DFT results

Calculations on the etch step *YF2 + HF(g) → *YF2-F + H (on 1 O) (HF splitting its H-F bond) on fluorinated bixbyite Y2O3(111) surface with 3.1 bridging F/nm² (simulation cell of 1.94 nm²) with r2SCAN+rVV10 (remark: the product has a lower form) yield a length of the newly formed Y–F bond in the product of 2.10 Å.